| Compound | Space group | System | Theory | Remark | γ_surf [J/m²] |
|---|---|---|---|---|---|
| GeTa2O6 (100) | #15 | - | r2SCAN+rVV10 | - | 0.57 |
| NaTbS2 (100) | #227 | - | DFT (r2SCAN) | - | 0.51 |
| GdAgHg6Cd4Te4Se8 (110) | #1 | - | r2SCAN+rVV10 | - | 0.30 |
| Mg5TeSe4 | R3m | (01-12) surface | r2SCAN+rVV10 | - | 0.69 |
| HfTi2N3 (10-13) | #164 | - | DFT (r2SCAN) | - | 1.88 |
| MgHgAl (10-11) | #164 | - | DFT (r2SCAN) | perhaps lowered by a distortion | 0.40 |
| Mg2Ni3Ga (20-25) | #166 | nonmagnetic calculation | DFT (r2SCAN) | - | 1.79 |
| K2NiF4-type Ca2GeO4 | I4/mmm | (110) surface | r2SCAN+rVV10 | may be polar | 2.60 |